Simulation summary

| compound | symmetry | method | calculated band gap Eg [eV] |
|---|---|---|---|
| thiourea (CH4N2S) | Pnma | B3PW91 | 4.9 |